Calculated properties

ligand redistribution RhCl(PF3)2(g) + SiH(CH3)3(g) → RhH(PF3)2(g) + SiCl(CH3)3(g) / PW6B95-D3(BJ) on a saddle from the learned potential OrbMol-v2 (remark: not checked against measurements; DFT didn't confirm this saddle) / Eel(TS) − Eel(separated reactants) for singlet step 1 of 2 -100.5 kJ/mol
In-Ga-Zn oxide (amorphous, 3:2:1 metal atomic ratio), O atom (bonded to 3 In and 1 Ga; 3.37 Å from the defect) at interstitial H (charge -1; as a hydroxyl; nearest metals In at 2.6 Å, In at 2.6 Å, Ga at 2.7 Å, In at 2.7 Å and Ga at 3.0 Å) / LAK on r²SCAN geometries (remark: such values missed their lab check; a learned potential made the glass; it may ionize in a larger cell; metals trap two of the electrons, and in HSE06 such forms are almost never as stable as charge +1) / C_Q(¹⁷O) -1.15 MHz
beta-Si3N4 (P63/m), Os replacing Si, charge +2, spin 1, about Cs symmetry, nucleus: Si with 4 N at 1.71 to 1.76 Å, 3.02 Å from the atom with the most spin, mean of 2 alike / HSE (remark: the ground state is unsure; the isotropic part lacks core polarization) / ²⁹Si HFC Axx (principal value of smallest magnitude) -2.97 MHz / ²⁹Si hyperfine parameter A2 (principal values ordered by magnitude) -3.27 MHz / largest-magnitude principal value of the ²⁹Si hyperfine tensor -6.61 MHz
Ru2Al3 (I4/mmm), Os2Al3-type, uniaxial tension along [110], other stress components relaxed / r²SCAN (remark: past the first instability in r2SCAN) / volume change at 25% tensile strain 17.3 % / volume change at 27.5% tensile strain 19.4 % / volume change at 30% tensile strain 21.3 %
gaseous HfCl(NMe2), name: chloro(dimethylamido)hafnium / binary-encounter-Bethe (BEB) theory on G0W0 levels//ωB97X-D3(BJ) (remark: not checked against measurements; the spin-orbit correction may lower a closed shell slightly too much) / total electron impact ionisation cross-section at 50 eV 17.3 Å² / total electron impact ionisation cross-section at 70 eV 17.7 Å² / total electron impact ionisation cross-section at 100 eV 16.8 Å² / total electron impact ionisation cross-section at 200 eV 13.0 Å² / total electron impact ionisation cross-section at 500 eV 7.45 Å² / total electron impact ionisation cross-section at 1000 eV 4.48 Å²
4H-SiC (P63mc), Ti in an interstitial position, 4H polytype, charge state +2, spin S = 2/2, scattering by free carriers excluded, 1·10²⁰ defects per cm³ / r²SCAN + T-matrix and Boltzmann transport (remark: this method missed its lab check on dopants that give free carriers; the defect's scattering is probably a little low; leaves out scattering by the defect's spin or reorientation) / mode-averaged phonon-defect scattering rate at ν = 2 THz 0.30 ns⁻¹ / mode-averaged phonon-defect scattering rate at ν = 3 THz 1.7 ns⁻¹ / mode-averaged phonon-defect scattering rate at ν = 4 THz 6.4 ns⁻¹ / mode-averaged phonon-defect scattering rate at ν = 6 THz 130 ns⁻¹ / mode-averaged phonon-defect scattering rate at ν = 8 THz 140 ns⁻¹ / mode-averaged phonon-defect scattering rate at ν = 12 THz 160 ns⁻¹
α-cristobalite SiO2(101) with 4.9 single silanols per nm², band of the bend of CH bonded to two C and Hf (the 5th highest in wavenumber of 6 such; 4 modes per cell) at the reacting site after the step O-H* + HfCp2Me2 → O-Hf(C5H5)2Me* + CH4, 1.6 nm² cell / GGA-PBEsol (remark: such values missed their lab check in r2SCAN+rVV10; the product may have lower forms) / harmonic band position averaged over modes with intensities as weights 901 1/cm
bare monoclinic-phase ZrO2 (001) substrate, surface Zr atom (bonded to 6 O, and to O of the adsorbate; 1.1 Å below the adsorbate-free surface's top heavy atom) beside reacted acetylacetone (enol) (split into C5H7O2 (on Zr) and H (on O)), θ = 0.93 nm⁻² / HSE06 ΔSCF on r²SCAN+rVV10 geometries (remark: its lab check passed, but had no case like this; the surface is metastable, as it has a lower form; its calibration, in a metal, may not carry over; other products may be lower; less sure for a transition metal in a compound) / Zr 3d5/2 binding energy (referenced to the vacuum level of the adsorbate-free surface, calibrated to one measured line) 187.22 eV